## YTl$_2$NaF$_6$ (Fm-3m)
HSE06 hybrid DFT results
calculated E$_{gap}$: 5.8 eV